Calculated properties

Within r2SCAN + spin-orbit coupling, monoclinic C<sub>4</sub>H<sub>7</sub>BF<sub>2</sub>N<sub>2</sub>O<sub>2</sub> (#14) is found to have a valence-band spin splitting Δ<sub>v</sub> of 0.00 meV, a spin-splitting parameter α of the valence band of 0.00 eV Å, an energy separation of the spin-split conduction bands of 0.00 meV and a spin-splitting parameter α of the conduction band of 0.00 eV Å.
Within r2SCAN + spin-orbit coupling, orthorhombic CsRb<sub>2</sub>OCl (#38) is found to have a valence-band spin splitting Δ<sub>v</sub> of 11 meV and an energy separation of the spin-split conduction bands of 0.00 meV.
monoclinic C<sub>12</sub>H<sub>11</sub>ClN<sub>2</sub>O (#4) was studied in r2SCAN + spin-orbit coupling, where its valence-band spin splitting Δ<sub>v</sub> equals 0.00 meV and its energy separation of the spin-split conduction bands equals 0.00 meV.
Within r2SCAN + spin-orbit coupling, orthorhombic BaB<sub>4</sub>S<sub>7</sub> (#31) is found to have a valence-band spin splitting Δ<sub>v</sub> of 0.00 meV and an energy separation of the spin-split conduction bands of 0.00 meV.
trigonal TlInThCl<sub>6</sub> (#163) was studied in r2SCAN + spin-orbit coupling, where its valence-band spin splitting Δ<sub>v</sub> equals 0.00 meV, its spin-splitting parameter α of the valence band equals 0.00 eV Å, its energy separation of the spin-split conduction bands equals 0.00 meV and its spin-splitting parameter α of the conduction band equals 0.00 eV Å.
orthorhombic Sr<sub>3</sub>(BO<sub>3</sub>)<sub>2</sub> (#58) was studied in r2SCAN + spin-orbit coupling, where its valence-band spin splitting Δ<sub>v</sub> equals 0.00 meV, its spin-splitting parameter α of the valence band equals 0.00 eV Å, its energy separation of the spin-split conduction bands equals 0.00 meV and its spin-splitting parameter α of the conduction band equals 0.00 eV Å.
Within r2SCAN + spin-orbit coupling, Fr2CuAsCl6 (Fm-3m) is found to have a valence-band spin splitting Δ<sub>v</sub> of 0.00 meV, a spin-splitting parameter α of the valence band of 0.00 eV Å, an energy separation of the spin-split conduction bands of 0.00 meV and a spin-splitting parameter α of the conduction band of 0.00 eV Å.
NaBaBO3 (C2/m) was studied in r2SCAN + spin-orbit coupling, where its valence-band spin splitting Δ<sub>v</sub> equals 0.00 meV, its spin-splitting parameter α of the valence band equals 0.00 eV Å, its energy separation of the spin-split conduction bands equals 0.00 meV and its spin-splitting parameter α of the conduction band equals 0.00 eV Å.
Within r2SCAN + spin-orbit coupling, siliceous ferrierite (SiO2) (Immm) is found to have a valence-band spin splitting Δ<sub>v</sub> of 0.00 meV, a spin-splitting parameter α of the valence band of 0.00 eV Å, an energy separation of the spin-split conduction bands of 0.00 meV and a spin-splitting parameter α of the conduction band of 0.00 eV Å.
triclinic C<sub>14</sub>H<sub>10</sub>N<sub>4</sub>O<sub>3</sub> (#2) was studied in r2SCAN + spin-orbit coupling, where its valence-band spin splitting Δ<sub>v</sub> equals 0.00 meV, its spin-splitting parameter α of the valence band equals 0.00 eV Å, its energy separation of the spin-split conduction bands equals 0.00 meV and its spin-splitting parameter α of the conduction band equals 0.00 eV Å.
monoclinic LiCSO<sub>3</sub>F<sub>3</sub> (#14) was studied in r2SCAN + spin-orbit coupling, where its valence-band spin splitting Δ<sub>v</sub> equals 0.00 meV, its spin-splitting parameter α of the valence band equals 0.00 eV Å, its energy separation of the spin-split conduction bands equals 0.00 meV and its spin-splitting parameter α of the conduction band equals 0.00 eV Å.
Within r2SCAN + spin-orbit coupling, monoclinic Ba<sub>2</sub>Ti<sub>4</sub>O<sub>9</sub>F<sub>2</sub> (#12) is found to have a valence-band spin splitting Δ<sub>v</sub> of 0.00 meV, a spin-splitting parameter α of the valence band of 0.00 eV Å, an energy separation of the spin-split conduction bands of 0.00 meV and a spin-splitting parameter α of the conduction band of 0.00 eV Å.
Within r2SCAN + spin-orbit coupling, rhombohedral CePa<sub>2</sub>O<sub>7</sub> (#166) is found to have a valence-band spin splitting Δ<sub>v</sub> of 0.00 meV, a spin-splitting parameter α of the valence band of 0.00 eV Å, an energy separation of the spin-split conduction bands of 0.00 meV and a spin-splitting parameter α of the conduction band of 0.00 eV Å.
InSiTe3 (P-31m) was studied in r2SCAN + spin-orbit coupling, where its valence-band spin splitting Δ<sub>v</sub> equals 0.00 meV, its spin-splitting parameter α of the valence band equals 0.00 eV Å, its energy separation of the spin-split conduction bands equals 0.00 meV and its spin-splitting parameter α of the conduction band equals 0.00 eV Å.
monoclinic Rb<sub>2</sub>CeAc<sub>2</sub>O<sub>6</sub> (#12) was studied in r2SCAN + spin-orbit coupling, where its valence-band spin splitting Δ<sub>v</sub> equals 0.00 meV, its spin-splitting parameter α of the valence band equals 0.00 eV Å, its energy separation of the spin-split conduction bands equals 0.00 meV and its spin-splitting parameter α of the conduction band equals 0.00 eV Å.
orthorhombic NaCd<sub>2</sub>AlF<sub>8</sub> (#65) was studied in r2SCAN + spin-orbit coupling, where its valence-band spin splitting Δ<sub>v</sub> equals 0.00 meV, its spin-splitting parameter α of the valence band equals 0.00 eV Å, its energy separation of the spin-split conduction bands equals 0.00 meV and its spin-splitting parameter α of the conduction band equals 0.00 eV Å.
cubic BiRhSe (#198) was studied in r2SCAN + spin-orbit coupling, where its valence-band spin splitting Δ<sub>v</sub> equals 210 meV and its energy separation of the spin-split conduction bands equals 7 meV.
Within r2SCAN + spin-orbit coupling, orthorhombic BaMgZnO<sub>3</sub> (#63) is found to have a valence-band spin splitting Δ<sub>v</sub> of 0.00 meV, a spin-splitting parameter α of the valence band of 0.00 eV Å, an energy separation of the spin-split conduction bands of 0.00 meV and a spin-splitting parameter α of the conduction band of 0.00 eV Å.
Ca10(CO3)(PO4)6 (P1) was studied in r2SCAN + spin-orbit coupling, where its valence-band spin splitting Δ<sub>v</sub> equals 0.00 meV and its energy separation of the spin-split conduction bands equals 0.00 meV.
monticellite (CaMgSiO4) (Pnma) was studied in r2SCAN + spin-orbit coupling, where its valence-band spin splitting Δ<sub>v</sub> equals 0.00 meV, its spin-splitting parameter α of the valence band equals 0.00 eV Å, its energy separation of the spin-split conduction bands equals 0.00 meV and its spin-splitting parameter α of the conduction band equals 0.00 eV Å.
Within r2SCAN + spin-orbit coupling, monoclinic Sr<sub>2</sub>SnF<sub>8</sub> (#12) is found to have a valence-band spin splitting Δ<sub>v</sub> of 0.00 meV, a spin-splitting parameter α of the valence band of 0.00 eV Å, an energy separation of the spin-split conduction bands of 0.00 meV and a spin-splitting parameter α of the conduction band of 0.00 eV Å.
Within r2SCAN + spin-orbit coupling, triclinic Bi<sub>3</sub>NbO<sub>7</sub> (#2) is found to have a valence-band spin splitting Δ<sub>v</sub> of 0.00 meV, a spin-splitting parameter α of the valence band of 0.00 eV Å, an energy separation of the spin-split conduction bands of 0.00 meV and a spin-splitting parameter α of the conduction band of 0.00 eV Å.
rhombohedral Mg<sub>2</sub>ScSbO<sub>6</sub> (#146) was studied in r2SCAN + spin-orbit coupling, where its valence-band spin splitting Δ<sub>v</sub> equals 6 meV and its energy separation of the spin-split conduction bands equals 0.00 meV.
monoclinic SrSnSe<sub>2</sub> (#11) was studied in r2SCAN + spin-orbit coupling, where its valence-band spin splitting Δ<sub>v</sub> equals 0.00 meV, its spin-splitting parameter α of the valence band equals 0.00 eV Å, its energy separation of the spin-split conduction bands equals 0.00 meV and its spin-splitting parameter α of the conduction band equals 0.00 eV Å.
Within r2SCAN + spin-orbit coupling, orthorhombic FrOCN (#46) is found to have a valence-band spin splitting Δ<sub>v</sub> of 0.00 meV, an energy separation of the spin-split conduction bands of 0.00 meV and a spin-splitting parameter α of the conduction band of 0.05 eV Å.
Within r2SCAN + spin-orbit coupling, rhombohedral Rb<sub>3</sub>KTl<sub>4</sub>Cl<sub>8</sub> (#166) is found to have a valence-band spin splitting Δ<sub>v</sub> of 0.00 meV, a spin-splitting parameter α of the valence band of 0.00 eV Å, an energy separation of the spin-split conduction bands of 0.00 meV and a spin-splitting parameter α of the conduction band of 0.00 eV Å.
Within r2SCAN + spin-orbit coupling, trigonal CaHfTeO<sub>6</sub> (#163) is found to have a valence-band spin splitting Δ<sub>v</sub> of 0.00 meV, a spin-splitting parameter α of the valence band of 0.00 eV Å, an energy separation of the spin-split conduction bands of 0.00 meV and a spin-splitting parameter α of the conduction band of 0.00 eV Å.
orthorhombic YTaIr<sub>2</sub>Sb<sub>2</sub> (#31) was studied in r2SCAN + spin-orbit coupling, where its valence-band spin splitting Δ<sub>v</sub> equals 9 meV, its spin-splitting parameter α of the valence band equals 0.15 eV Å, its energy separation of the spin-split conduction bands equals 170 meV and its spin-splitting parameter α of the conduction band equals 1.2 eV Å.
monoclinic KAu(NO<sub>3</sub>)<sub>4</sub> (#14) was studied in r2SCAN + spin-orbit coupling, where its valence-band spin splitting Δ<sub>v</sub> equals 0.00 meV, its spin-splitting parameter α of the valence band equals 0.00 eV Å, its energy separation of the spin-split conduction bands equals 0.00 meV and its spin-splitting parameter α of the conduction band equals 0.00 eV Å.
Within r2SCAN + spin-orbit coupling, monoclinic SrHg<sub>2</sub>Cl<sub>6</sub> (#12) is found to have a valence-band spin splitting Δ<sub>v</sub> of 0.00 meV, a spin-splitting parameter α of the valence band of 0.00 eV Å, an energy separation of the spin-split conduction bands of 0.00 meV and a spin-splitting parameter α of the conduction band of 0.00 eV Å.
Within r2SCAN + spin-orbit coupling, orthorhombic CdBeTe<sub>2</sub> (#26) is found to have a valence-band spin splitting Δ<sub>v</sub> of 0.00 meV, a spin-splitting parameter α of the valence band of 0.30 eV Å, an energy separation of the spin-split conduction bands of 0.00 meV and a spin-splitting parameter α of the conduction band of 0.16 eV Å.
Ca2AsBr (C2/c, #15) was studied in r2SCAN + spin-orbit coupling, where its valence-band spin splitting Δ<sub>v</sub> equals 0.00 meV, its spin-splitting parameter α of the valence band equals 0.00 eV Å, its energy separation of the spin-split conduction bands equals 0.00 meV and its spin-splitting parameter α of the conduction band equals 0.00 eV Å.